Simulation summary

Ca₃Hf₂S₇ [I4/mmm] was studied in r2SCAN, where its formation enthalpy equals -1.89 eV per atom.